HfV3O8 (Pmmm) was studied in SevenNet-l3i5 (machine-learned potential), where its softest optical mode frequency at q = 0 (negative if unstable) equals 62.96 cm-1.